First-principles data

According to PBEsol, a sheet of PtTe2 has an ionization potential of 4.77 eV.
According to PW91, a free-standing 2D crystal of BiSbSeTe2 has an ionization potential of 5.27 eV.
According to HSE06@PBE, a free-standing 2D crystal of ordered GeSe0.5Te0.5 has an ionization potential of 4.33 eV.
According to LAK, a free-standing 2D crystal of molybdenum ditelluride has an ionization potential of 4.92 eV.
According to LDA, a free-standing 2D crystal of ZrSeTe has an ionization potential of 6.07 eV.
At the LDA level, a sheet of SnBiSbTe4 shows an ionization potential of 5.32 eV.
At the HSE06@PBE level, a free-standing 2D crystal of ordered In0.75Ga0.25Se (remark: doubtful) shows an ionization potential of 6.33 eV.
At the PBE level, a sheet of In2ClBr (+1% biaxial strain in its plane) (remark: doubtful) shows an ionization potential of 4.98 eV.
At the PBE level, a free-standing 2D crystal of BiSb3Te6 shows an ionization potential of 5.05 eV.
At the HSE06 level, a free-standing 2D crystal of germanium selenide (+3% uniaxial strain along a shortest lattice vector, other dimensions held) shows an ionization potential of 4.78 eV.
According to PBE, a free-standing 2D crystal of gold(I) chloride has an ionization potential of 5.82 eV.
According to HSE06@PBE, a free-standing 2D crystal of ordered GeS0.5Se0.5 (+2% uniaxial strain in its plane, at right angles to a shortest lattice vector, other dimensions held) has an ionization potential of 4.60 eV.
At the SCAN level, a sheet of ScGe2SbS5 (+0.5% biaxial strain in its plane) (remark: doubtful) shows an ionization potential of 6.68 eV.
At the PBE0@PBE level, a free-standing 2D crystal of ordered InTe0.5Se0.25S0.25 (remark: doubtful) shows an ionization potential of 5.92 eV.
According to LDA, a free-standing 2D crystal of ordered Hg0.5Zn0.5Cl2 has an ionization potential of 7.66 eV.
At the SCAN level, a sheet of PbSnBr4 shows an ionization potential of 6.85 eV.